First-principles data

formula	symmetry	system	functional	remark	result
clean (100) surface of TiN	-	F atom (in C5H2F5O2; bonded to C, and to Ti of the surface) of reacted hexafluoroacetylacetone (enol) (split into C5H2F5O2 (on Ti) and F (on Ti)), adsorbate coverage of 0.86 per nm²	r2SCAN ΔSCF on r2SCAN+rVV10 geometries	its lab check passed, but had no case like this; other products may be lower	F 1s XPS peak position on a Fermi-referenced binding-energy scale calibrated with one measured line 688.07 eV
α-quartz SiO<sub>2</sub>	-	oxygen–silicon divacancy (VO–VSi), N↑ − N↓ equivalent to 0 μB at q = 0 and 1 μB at q = -1, higher-lying local minimum at q = -1	r²SCAN	a lower electronic state was found; the carrier changes its orbital on the way; one vibration describes it poorly; from an extrapolated curve; such barriers missed their lab check, and real ones can be far lower	classical activation energy for electron capture at charge 0, from the CC diagram 0.00 eV
gas-phase dissociative ionization e⁻ + AlMe2Ph → AlMePh + CH3⁺ + 2 e⁻	-	-	CCSD(T)//ωB97X-D3(BJ)	not checked against measurements	thermochemical threshold E<sub>th</sub>(0 K) 13.38 eV
hexagonal BN	-	H interstitial (H<sub>i</sub>)	r2SCAN+rVV10 with HSE06 band edges	-	highest thermodynamically stable charge state 1 e; lowest charge state that is stable -1 e
am-Ga<sub>2</sub>O<sub>3</sub>	-	H atom (neighbours Ga at 1.52 Å (which has 4 O); nearest O at 2.35 and 2.52 Å) at an O vacancy holding one H (charge 0; as H on metal; the missing O was bonded to 3 Ga; nearest metals Ga at 1.8 Å, Ga at 1.8 Å, Ga at 2.5 Å, Ga at 3.1 Å and Ga at 3.4 Å)	r²SCAN	not checked against measurements; a learned potential made the glass; this form is never the stable one in HSE06	Fermi contact term of the ¹H hyperfine interaction 32.3 MHz; smallest-magnitude eigenvalue of the ¹H hyperfine matrix 30.1 MHz; intermediate-magnitude principal value of the ¹H hyperfine tensor 31.0 MHz; principal value of A(¹H) with the largest magnitude 35.8 MHz
gas-phase reaction SnH3I → SnH3 + I	-	-	a collision-limit estimate on CCSD(T)//PBE0-D3(BJ)	not checked against measurements	log₁₀ of the upper-bound high-pressure-limit rate coefficient in s⁻¹ at 200 °C -13.5; log₁₀ of the upper-bound high-pressure-limit rate coefficient in s⁻¹ at 300 °C -8.3; log₁₀ of the upper-bound high-pressure-limit rate coefficient in s⁻¹ at 400 °C -4.7
Si	Fd-3m	cleavage fracture along a (111) sheet of H_i defects, 7.8 H atoms/nm² (1 per primitive in-plane cell), charge-neutral supercell, cleaved between atomic layers 2.36 Å apart	r²SCAN	the guests' form in the crystal is probably only metastable	maximum local magnetic moment at a rigid opening of 0.65 Å 0.21 Bohr magnetons; maximum local magnetic moment at a rigid opening of 0.9 Å 0.24 Bohr magnetons; maximum local magnetic moment at a rigid opening of 1.4 Å 0.26 Bohr magnetons; maximum local magnetic moment at a rigid opening of 2.2 Å 0.26 Bohr magnetons; largest site magnetic moment with the two halves moved rigidly far apart 0.26 Bohr magnetons
gaseous YCl2(OMe)⁻	-	doublet, anion of: dichloro(methoxo)yttrium	ωB97X-D3(BJ)	-	Y–Cl interatomic distance (central atom to ligand) 2.530 Å; distance between the yttrium and oxygen atoms 2.022 Å; Cl–Y–Cl interatomic angle 113 °; Cl-Y-O bond angle 111 °
wurtzite ZnO	P63mc	vanadium (V, which isn't a vacancy) on Zn's site, charge +2, spin 1/2, about Cs symmetry, nucleus: O with 1 V at 1.82 Å and 3 Zn at 2.10 Å, 1.82 Å from the atom with the most spin	DD-PBE0 on HSE06 geometries	-	¹⁷O Fermi contact term 2.34 MHz; anisotropic ¹⁷O hyperfine coupling constant b (A∥ = a + 2b) -6.80 MHz; ¹⁷O quadrupole coupling constant 1.38 MHz; Voronoi atomic spin population ρ 0.017 electrons
monoclinic HfO<sub>2</sub>(-111) ALD starting surface with 2.3 terminal hydroxyls and 2.3 bridging hydroxyls (OH) per nm²	-	reaction O-H* + ZnEt2 → O-ZnEt* + C2H6 (first ligand exchange), 1.31 nm² slab cell	r2SCAN+rVV10	not checked against measurements	precursor-state adsorption energy before reaction (negative = bound) -1.60 eV; reaction energy from separated reactants to separated products -1.50 eV; energy change from the separated reactants to the separated products, at the energetically preferred site found -1.83 eV; E(adsorbed products) − E(separated reactants), before desorption -1.90 eV; energy of desorption of the gaseous product 0.40 eV
gaseous RuMeF2	-	name: difluoro(methyl)ruthenium	r2SCAN-D4//ωB97X-D3(BJ)	not checked against measurements	IE_v 9.39 eV; EA (vertical) 1.63 eV; adiabatic electron affinity EA_ad 1.74 eV; first VDE of the corresponding monoanion 1.84 eV
bare (111) face of copper	-	inhibitor layer of butylphosphonic acid (bound by BuPO3H2 → PC4H10O3* + ½ H2), lateral cell area: 1.48 nm²	r2SCAN+rVV10	this method missed its lab check on layers' densities and losses	stepwise reaction energy per added molecule for a coverage increase from 4 to 4.7 molecules/nm² -2.03 eV; stepwise reaction energy per added molecule for a coverage increase from 4.7 to 5.4 molecules/nm² -0.71 eV; stepwise reaction energy per added molecule for a coverage increase from 5.4 to 6.1 molecules/nm² 0.37 eV